{"formula": "Ba2GeO4", "sg": "P21/c", "case": "holes", "xc": "r²SCAN + SOC", "Seebeck coefficient at 600 K (doping 1e+18 per cm³) [μV/K]": 769, "Seebeck coefficient at 600 K (doping 1e+19 per cm³) [μV/K]": 571, "Seebeck coefficient at 600 K (doping 1e+20 per cm³) [μV/K]": 374, "Seebeck coefficient at 600 K (doping 1e+21 per cm³) [μV/K]": 184}
{"formula": "LaAsO3", "sg": "P2_1/m, monoclinic", "xc": "DFT (r2SCAN)", "mean on site force constant (La) [N/m]": 145, "mean on site force constant (As) [N/m]": 461, "mean on site force constant (O) [N/m]": 190}
{"formula": "SrCa4Te5", "sg": "I4/mmm", "case": "at 600 K", "xc": "r²SCAN+rVV10", "lattice thermal conductivity (a) [W/(m K)]": 4.1, "lattice thermal conductivity (b) [W/(m K)]": 4.1, "lattice thermal conductivity (c) [W/(m K)]": 2.8}
{"formula": "Ga2SrO4", "sg": "P2_1/c, monoclinic", "case": "conduction-band electrons", "xc": "r²SCAN + SOC", "Seebeck coefficient at 300 K (doping 1e+18 per cm³) [μV/K]": -368, "Seebeck coefficient at 300 K (doping 1e+19 per cm³) [μV/K]": -181, "Seebeck coefficient at 300 K (doping 1e+20 per cm³) [μV/K]": -53}